Simulation summary

* Pt₂Sc₂SbAs (space group Pm): r2SCAN Pugh's ductility index (B/G) 2.30, longitudinal sound velocity 4.64 km s⁻¹, transverse speed of sound 2.43 km s⁻¹, Debye velocity 2.72 km s⁻¹, Debye characteristic temperature 297 K, κph,min 0.71 W/(m K)
* RuNiRbCl₆ (space group P312): r2SCAN+U+rVV10 effective mass of electrons in the (001) plane 37 m0
* MnRh4Ga5 (space group P4/mmm): r2SCAN ρλ product along the least favorable axis 22.5 ×10⁻¹⁶ Ω m², charge-current spin polarization Pj 7 %
* Cu2HgSiTe3S (space group Cm): r2SCAN+rVV10 splitting of the top two valence bands 0.08 eV
* Ag₃Zr₂ (space group P4/nmm): r2SCAN average QTAIM charge of Zr 1.19 e, average QTAIM charge of Ag -0.76 e
* Pt₂Ni₂La₃Ge₄ (space group Immm): r2SCAN partial DOS of La 5d states at EF per eV and La atom 0.87, partial DOS of La 4f states at EF per eV and La atom 0.10, partial DOS of Ni 3d states at EF per eV and Ni atom 0.80, partial DOS of Pt 5d states at EF per eV and Pt atom 0.32, partial DOS of Ge 4s states at EF per eV and Ge atom 0.029, partial DOS of Ge 4p states at EF per eV and Ge atom 0.58
* Mg2SiTe4 (space group I-42m): r2SCAN+rVV10 in-plane (ab) hole effective mass 1.1 m0, c-axis hole effective mass 1.8 m0
* NpAg₃Br₈ (space group R-3m): r2SCAN+rVV10 volume 29.0 Å³/atom